DFT results

Crystal	Space group	System	Functional	Remark	Result
ordered AlAs0.6Sb0.4	R3m	-	DFT-PBEsol	-	bulk elastic modulus 63 GPa
ZrIrCoAl	F-43m	-	vdW-DF-cx	-	cell volume per atom 14.8 A^3/atom
SnNi3N	Pm-3m	under biaxial strain of +1.5% in the (111) plane	DFT (r2SCAN)	without LO-TO splitting	maximum zone-center phonon frequency (no LO-TO splitting) 496 cm-1
Ga4NPAs2	I-4	-	GFN1-xTB (tight binding)	-	cell volume per atom 20.3 A^3/atom
In2Mg	I4/mcm	-	optB88-vdW	doubtful: it includes the strain energy of another functional's geometry	ΔHf -0.03 eV per atom
MgPt2Zn	P4/mmm	-	MS2	-	ΔHf -0.70 eV per atom
Al7Ir	Pmmm	-	DFT (r2SCAN)	-	crystal density 5.226 g/cc; mean nearest-neighbor separation 2.683 angstrom; a 2.856 angstrom; cell length b 3.826 angstrom; lattice parameter c 11.08 angstrom; ⟨dNN⟩ (Ir site, 12-fold coordination) 2.727 angstrom
HfK2H6	P-62m	(0001) plane strained biaxially by +1.5%, remaining dimensions unchanged	DFT-PBEsol	-	computed minimum vertical band gap 3.967 eV
Ba4SnGe3O12	P1	-	hybrid DFT (HSE06)	-	computed energy gap 4.70 eV
CdSr2O2ClBr	I4mm	-	r2SCAN+D3(BJ)	-	ΔHf -2.41 eV per atom
GaKGeSeS3	P1	-	DFT-PBEsol	-	lowest q = 0 optical phonon frequency ν_opt (minus sign if imaginary) 50.35 cm-1; direction-averaged optical dielectric constant 5.049; static refractive index n(0) averaged over directions 2.247
Co4WTa	Cmmm	-	DFT (r2SCAN)	doubtful: it relaxed to a cell whose proportions differ from the given one's by over 8%	lowest q = 0 optical phonon frequency ν_opt (minus sign if imaginary) 106.5 cm-1
SnSrRb2S4	I-42m	-	DFT (r2SCAN)	-	total (electronic + ionic) dielectric constant 8.2
Hf3C	Immm	-	DFT (r2SCAN)	-	ΔHf -0.51 eV per atom
FrCs4HBr4	I4/m	-1.5% uniaxial strain along [100]	DFT-PBEsol	-	cell volume per atom 44.1 A^3/atom
InN (indium(III) nitride)	-	-2.4% uniaxial deformation along [11-20]	DFT-PBEsol	-	lowest q = 0 optical phonon frequency ν_opt (minus sign if imaginary) 80.38 cm-1
WMoSi2	P21/m	-	DFT-PBEsol	-	lowest q = 0 optical phonon frequency ν_opt (minus sign if imaginary) 129.1 cm-1
CuInSe2 (copper indium diselenide)	P-4m2	under biaxial strain of -3% in the (001) plane	DFT (LDA)	-	strain energy 8.966 meV/atom; half-trace of the in-plane stress tensor (compression negative) -2.044 GPa
Mo2Ti2Se5Te3	P3m1	-	rVV10	-	density of states N(E) averaged over approximately EF ± 0.4 eV 0.432 states/eV per atom
SnFe3Ge2	P6/mmm	-	DFT-PBEsol	-	bulk elastic modulus 163 GPa
In4Ag	C2/m	-	DFT-PBEsol	-	crystal density 8.098 g/cc; mean nearest-neighbor separation 2.997 angstrom; a 11.13 angstrom; cell length b 3.159 angstrom; lattice parameter c 8.150 angstrom; cell angle beta (conventional cell) 125.8 °
SnInTi6	P-6m2	-	DFT (r2SCAN)	-	density of states N(E) averaged over approximately EF ± 0.2 eV 0.823 states/eV per atom
Al2AgNi	Fm-3m	-	DFT (LDA)	-	cell volume per atom 13.3 A^3/atom
La2O2Se (lanthanum oxyselenide)	I4/mmm	-	DD-RSH-CAM	-	computed energy gap 3.85 eV